Calculated properties

crystal  symmetry  case  method  remark  result
(CH$_{3}$)$_{3}$CNH$_{2}$* → CH$_{3}$C(CH$_{2}$)(CH$_{3}$)NH$_{2}$* + H* on Cp-precovered Ir(111) (1.9 Cp/nm²)  -  1.61 nm² cell  RPBE//rev-vdW-DF2  the layer has a lower arrangement that the search missed; any barrier to entering the layer is left out  TS energy vs. gas-phase reactant 1.23 eV
GaN(0001) with 75 % F coverage relative to top-layer Ga  -  reaction Ga(NMe2)* + F* + HNMe2(g) → Ga(NMe2)2* + HF(g) at a top Ga atom (originally bonded to 3 N and 3 F), 1.40 nm² cell  RPBE//r²SCAN+rVV10  not checked against measurements; a state may be metastable; the polar slab has an unscreened field  reaction energy of the ligand's uptake 1.19 eV
the reaction AlH(CH3)2* → Al(CH3)2* + H* on Al-terminated θ-CuAl2(001) precovered with 2.2 hfac per nm²  -  1.83 nm² cell, hfac: hexafluoroacetylacetonate  harmonic transition-state theory on RPBE//rev-vdW-DF2  the layer has a lower arrangement that the search missed; counts from the reactant's rearranged layer; the search may have missed a lower arrangement of the layer  log10(reaction probability per collision from the gas) at 300 °C, site blocking by the layer ignored -8.5
NH$_{2}$/NH-terminated β-Si$_{3}$N$_{4}$(0001) (6.0 NH$_{2}$ nm⁻², 6.0 NH nm⁻²)  -  band of the rock of NH2 bonded to Si (mixed with the antisymmetric Si-N stretch of NH bonded to two Si; the 3rd highest in wavenumber of 3 such; one mode per cell) at the reacting site before the step N-H* + N-Hf(NH2)3* → (N)2Hf(NH2)2* + NH3 (earlier: HfCl4 binds at N-H and loses Cl as HCl, then NH3 replaces the grafted group's Cl with NH2, releasing HCl (three times)), 1.5 nm² cell  r²SCAN+rVV10  not checked against measurements; less sure, as it couples to atoms that were held  absolute IR intensity A per cell (E-field perpendicular to the surface) 0.1 km/mol
ZnSe  -  interstitial palladium (Pd$_{i}$), in the growth that favours it most, with chemical potentials relative to the elements of -0.17 eV for Pd  r²SCAN with HSE06 band edges  a lower state may be missing; not checked against measurements  formation energy in the +2 charge state with the Fermi level at the valence band maximum 0.95 eV; formation energy in the +1 charge state with the Fermi level at the valence band maximum 0.96 eV; formation energy in the 0 charge state with the Fermi level at the valence band maximum 1.76 eV; midgap formation energy 1.76 eV
additional lithium atom in the amorphous Ni$_{55}$W$_{45}$ matrix  -  relaxed from the largest voids, mean over sites  RPBE on r²SCAN geometries  not checked against measurements; a learned potential made the glass; other atoms move most in some hops; some hops end in hardly any well  solution energy at the easiest hop's saddle against bulk Li 2.32 eV
missing As atom near the interface of a HfO$_{2}$ film on GaAs(110)  -  3.1 Å into the GaAs from interface 1, the upper (110) face of GaAs against HfO2, at a site bonded to 4 Ga  DFT-HSE06  one site in one model; the defect moves or rebonds away from this site  net spin moment, q = 0 1 μB; closest Ga–Ga distance across the vacancy at charge 0 3.46 Å; maximum Hirshfeld spin moment on a single atom (Ga), charge state 0 0.38 μB
3-layer stack of α-In2Se3-type Ga2Se3 (fourfold side up) in AcBbA BaCcB CbAaC stacking  -  sites lettered from the bottom, anions in capitals  r²SCAN+rVV10  not checked against measurements; rough, as the gap is nearly or fully closed  average electrostatic potential at the atoms of layer 2 relative to those of layer 1 (layers numbered from the bottom) 699.8 mV; interlayer charge transfer (electrons moving from layer 1 up to layer 2) 14.17 ×10¹² cm⁻²; average electrostatic potential at the atoms of layer 3 relative to those of layer 2 (layers numbered from the bottom) 736.0 mV; interlayer charge transfer (electrons moving from layer 2 up to layer 3) 13.77 ×10¹² cm⁻²
MgO  -  platinum incorporated on the magnesium sublattice (PtMg), net spin 1 μB at charge +1 and 2 μB at charge 0  DD-r²SCAN  the carrier changes its orbital on the way; such barriers missed their lab check, and real ones can be far lower  electron capture barrier E$_{b}$ (classical, CCD, initial charge state q = +1) 0.85 eV; nonradiative electron capture barrier in the Marcus approximation, charge state +1 before capture 0.97 eV; Marcus barrier for hole capture in charge state 0 0.74 eV
transition state of the gas-phase protolysis Ir(EtCp)(CO)2 + HCOOH → Ir(HCOO)(CO)2 + EtCpH  -  singlet path; EtCpH: 1-ethylcyclopentadiene  ωB97X-D3(BJ)  -  magnitude of the imaginary vibrational frequency 1474 1/cm; sum of Hirshfeld charges on the atoms of the first reactant 0.01 e
MgZnO$_{2}$  Pmc2$_{1}$  carbon incorporated on the zinc sublattice (CZn), an ordered alloy, with the pure elements as reservoirs  r²SCAN with HSE06 band edges  not checked against measurements  midgap formation energy 3.11 eV; most stable charge state with the Fermi level at midgap 2 e
adsorbed Si(CH$_{3}$)$_{3}$(OC(CH$_{3}$)(CHC(CH$_{3}$)(O))) on platinum (111)  -  -  detailed balance with unit sticking on r²SCAN+rVV10//rev-vdW-DF2  the same calculation in rev-vdW-DF2 missed its lab check on binding energies  lg(k$_{des}$/s⁻¹) at T = 200 °C -4.2; lg(k$_{des}$/s⁻¹) at T = 300 °C 0.1; lg(k$_{des}$/s⁻¹) at T = 400 °C 3.0